Within r2SCAN, the (100) surface of RbSc₂F₇ (Cmmm) is found to have a surface energy per unit area of 0.35 J m⁻².
The (010) surface of BaSr₂O₃ (Fddd) was studied in r2SCAN, where its surface energy per unit area equals 0.51 J m⁻².
The (221) surface of Ti₃Si₂ (P4/mbm) was studied in r2SCAN, where its surface energy per unit area equals 2.26 J m⁻².
Within r2SCAN, the (001) surface of HfNb₆Mo₂ (C2/m) is found to have a surface energy per unit area of 2.44 J m⁻².
Within r2SCAN, the (111) surface of TiSnSb (Fddd) is found to have a surface energy per unit area of 0.95 J m⁻².
The (110) surface of Cu₂Al₂Te₃S (C2) was studied in r2SCAN, where its surface energy per unit area equals 0.39 J m⁻².
Within r2SCAN, the (0001) surface of Li₈TiO₆ (R3̄) is found to have a surface energy per unit area of 0.56 J m⁻².
The (310) surface of Rb2Pb2O3 (I213) was studied in r2SCAN+rVV10, where its surface energy per unit area equals 0.52 J m⁻².
Within r2SCAN, the (0001) surface of Gd₃Ni₇B₂ (P6₃/mmc) is found to have a surface energy per unit area of 1.48 J m⁻².
Within r2SCAN, the (100) surface of ScPdGa (Pnma) is found to have a surface energy per unit area of 1.47 J m⁻².
Within r2SCAN, the (111) surface of HfNb₂Mo (F4̄3m) is found to have a surface energy per unit area of 2.42 J m⁻².
The (131) surface of Sc6SbSe5 (C2/m) was studied in r2SCAN, where its surface energy per unit area equals 0.51 J m⁻².